Computed values

Task: estimate the PBEsol, with HSE06's band energies result for TlNdS2 in R-3m (carriers: electrons).
Answer: μ$_{e}$ (best axis, full e–ph matrix elements) 17 cm²/Vs, ab-plane electron mobility μ$_{e}$ for tetragonal, trigonal or hexagonal symmetry 17 cm²/Vs, μ$_{e}$ ∥ c in a uniaxial crystal 8 cm²/Vs, weighted electron mobility μ(m*$_{DOS}$/m$_{e}$)^(3/2) 66 cm²/Vs, electron transport relaxation time τ$_{e}$ 9 fs and thermopower magnitude at an electron density of 10¹⁸ cm⁻³ from the same model 610 μV/K

Task: estimate the PBEsol, with HSE06's band energies result for c-Zr$_{3}$N$_{4}$ in I-43d, No. 220 (carriers: electrons).
Answer: μ$_{e}$ (best axis, full e–ph matrix elements) 500 cm²/Vs, weighted electron mobility μ(m*$_{DOS}$/m$_{e}$)^(3/2) 250 cm²/Vs, electron transport relaxation time τ$_{e}$ 120 fs, thermopower magnitude at an electron density of 10¹⁸ cm⁻³ from the same model 380 μV/K, acoustic-phonon resistivity share ρ$_{ac}$/ρ for electrons (nearest 5%) 10 % and electron density-of-states effective mass (HSE06) 0.63 mₑ